Simulation summary

Sc6ReO12 (space group R-3) / r²SCAN / volume per atom: 11.3 Å³/atom
Fe₃Zr₂Si(112̄3) (space group No. 194) / r²SCAN / surface formation energy: 2.43 J m⁻²
Gd3Sc2Ga3O12 (space group Ia-3d) / r²SCAN / rigidity modulus: 80 GPa / Young's modulus: 207 GPa [experiment: Young's modulus 210 GPa (garnet, single crystal, 300 K)]
Bi₂Te₂S (space group No. 62) / r2SCAN+rVV10 / magnetic moment: 0.00 μB per atom
CuNi₉Ta₂ (space group No. 123) / r²SCAN / D_calc: 11.41 g/cm3 / energy relative to the most stable decomposition products: 14 meV per atom / cohesion energy: 5.35 eV per atom / DOS(E_F): 0.44 per eV per atom
Bi₃SbO₇ (space group No. 63), carriers: both / HSE06 with spin-orbit coupling where it matters, over all directions / effective mass of electrons: 1.83 m_e
Bi₂Ba₅O₂ (space group No. 123) / HSEsol / calculated bandgap: 0.61 eV
Ga₂Se₃ (space group No. 166) / HSE06+D3 / D_calc: 6.04 g/cm3 / energy relative to the most stable decomposition products: 139 meV per atom
cubic ZnKF₃ / HSE / calculated smallest direct gap: 8.07 eV
InY₃O₆ (space group No. 206) / r2SCAN with the gap of HSE06, with independent particles / maximum principal long-wavelength index of refraction: 1.91 / E_0 (Wemple-DiDomenico model): 9.8 eV
CuLaBaTe₃ (space group No. 62) / r2SCAN+rVV10 / D_calc: 6.03 g/cm3 / energy relative to the most stable decomposition products: -2 meV per atom / cohesion energy: 4.54 eV per atom
Sc₂S (space group No. 62) / r²SCAN / ΔE_f: -1.33 eV per atom
Ta₂LiSe₄ (space group No. 164) / r2SCAN+rVV10 / magnetic moment: 0.00 μB per atom
β-AlNi / fully quasi-harmonic phonons in HSE06 (with r2SCAN's k-mesh correction) / average linear thermal expansion coefficient at 300 K (HSE06, full QHA): 13.1 10⁻⁶/K [experiment: linear thermal expansion coefficient 15.1 10⁻⁶/K (B2 (CsCl type))]
GaSc₃S₆ (space group No. 146) / r²SCAN / average sound velocity v_m: 3.49 km s⁻¹ / longitudinal sound velocity along the fastest direction: 6.67 km s⁻¹ / lowest elastic wave velocity along any direction: 2.61 km s⁻¹ / Z_ac (polycrystalline): 20.4 MRayl / minimum lattice thermal conductivity at 300 K (Cahill model): 0.82 W m-1 K-1
Ta₈NiC₄S₈ (space group No. 164), wavelength: 555, thickness: 200 / r2SCAN, for the best-conducting or the mean polarisation (remark: above a zero of ε1 at 1.90 eV that is too damped to count) / lowest plasmon energy (best-conducting or mean polarization): 22.31 eV